DFT results

Formula  Space group  Theory  Remark  Result  observed
Cd7S2Se2Te3  R3m  PBEsol  -  V/N 29.6 Å³/atom  -
AgBa2Cu2  R-3m  PBEsol  without LO-TO splitting  ω_max(Γ) 188 1/cm  -
Al2As2In3N3  R3m  PBEsol  -  V/N 17.8 Å³/atom  -
AgGaGeSe4  I-4  r2SCAN  -  calculated density 5.266 g/cm3; mean NN distance 2.426 angstrom; cell length a 5.834 angstrom; unit cell dimension c 10.49 angstrom; mean bond length between the Ga site and its 4 nearest neighbours 2.430 angstrom  AgGaGeSe4 (tetragonal, I-42d): density 5.389 g/cm³ (calculated from X-ray cell)
F2SeSr2  I4/mmm  r2SCAN  -  calculated density 4.709 g/cm3; mean NN distance 2.636 angstrom; cell length a 3.987 angstrom; unit cell dimension c 12.96 angstrom; mean bond length between the Sr site and its 4 nearest neighbours 2.459 angstrom  -
Co2N  Pnnm  revTPSS  doubtful: it includes the strain energy of another functional's geometry  enthalpy of formation 0.15 eV per atom  -
Au2CSc2  R-3m  PET-OMat-S (machine-learned potential)  -  B0 101 GPa  -
ordered Hg0.75Mg0.25S  P-43m  optB86b-vdW  -  me* 0.06 m_0  -